Simulation summary

layered perovskite MgK2F4 / HSE06 hybrid DFT / calculated least direct gap 9.11 eV
triclinic Rb2AsTe3 (P-1) / HSE06 hybrid DFT / calculated least direct gap 1.39 eV
monoclinic PbBa4Ra4Ge3 (Pm) / HSE06 hybrid DFT / calculated least direct gap 0.16 eV
tetragonal Cu4RbCl5 (I-4) / HSE06 hybrid DFT / calculated least direct gap 2.73 eV / density 3.65 g/cm³ / energy above competing phases 35 meV/atom
Rb3CrTeF5 (C2/m) / r2SCAN+U / calculated least direct gap 2.10 eV
monoclinic FeSbO4 (P2/c) / r2SCAN+U / calculated least direct gap 2.73 eV
trigonal CsFeS2O8 (P-3) / r2SCAN+U / calculated least direct gap 2.60 eV
OsBi4Br2 (C2/m) / HSE06 hybrid DFT / calculated least direct gap 1.05 eV